Computed values

r2SCAN predicts that V8CN2 [C2/m] has a bare Drude plasma energy of 3.07 eV, a minimum principal-axis bare plasma energy ħω_p,min of 2.76 eV, an energy of the lowest-lying plasmon of 20.31 eV, a solar absorptance at zero transmittance of 40 %, a VLT (10 nm film) of 16 % and a hyperbolic window width of 0.00 eV.
r2SCAN predicts that HoAu2In [Fm-3m] has a bare Drude plasma energy of 6.53 eV, an energy of the lowest-lying plasmon of 12.44 eV, a plasmonic figure of merit −ε′/ε″ at 633 nm of 1.7, a solar absorptance at zero transmittance of 27 %, a VLT (10 nm film) of 36 % and an absorptive part ε2 of the interband dielectric function averaged from 800 to 2500 nm of 40.